With rev-vdW-DF2//r2SCAN+rVV10, we obtain for the etch step Cl2(g) → Cl (on a further Si) + Cl (on a further Si), with the surface's Si-Si and Si-Si parted (the first reaction of Cl2 near the Si-Si back bond of (*Si)SiCl3; once the site has reacted with 2 HCl) on Si(111) with one H bonded to every outermost Si atom (simulation cell with a 1.15 nm² cross-section parallel to the surface) (remark: not checked against measurements) an adsorption energy before reaction (negative if bound) of -0.25 eV and a ΔE from the separated reactants to the product of -0.81 eV.